Simulation summary

[HSE06] O₆Sc₃V (R-3, rhombohedral), Hf dopant on a vanadium site (site 2 of 2), substitution level 1/4: computed E_gap (HOMO-LUMO) = 0.906 eV, net spin magnetization integrated over the cell = 7 μ_B, maximum spin magnetic moment on a single atom = 2.545 μ_B
[LDA] AgCuSnTe₄Zn (I-4, tetragonal), In dopant on a Sn site, substitution level 1/4: computed E_gap (HOMO-LUMO) = 0.000 eV
[rVV10] In2SeS (Imm2): computed E_gap (HOMO-LUMO) = 0.197 eV
[LDA] Pb₄SeTe₃ (Pm, monoclinic), neutral Se-on-Te antisite defect (site 2 of 3), 32-site supercell: computed E_gap (HOMO-LUMO) = 0.182 eV
[HSE06] cubic antiperovskite Ba₃OSn, La dopant on a Ba site, dopant: La, 4.17%: computed E_gap (HOMO-LUMO) = 0.000 eV
[GFN1-xTB (tight binding)] CGe₃Si₄ (Pmm2, orthorhombic), B dopant on a C site, substitution level 1/4: computed E_gap (HOMO-LUMO) = 0.000 eV
[PBEsol] As₂In₆NP₃ (Pm, monoclinic), Ge dopant on an In site (site 2 of 6), substitution level 1/12: computed E_gap (HOMO-LUMO) = 0.000 eV
[TM] Cu2ZnGeTe4 (I-4), Ni substituting for Cu (site 2 of 2), 1 in 10: computed E_gap (HOMO-LUMO) = 0.000 eV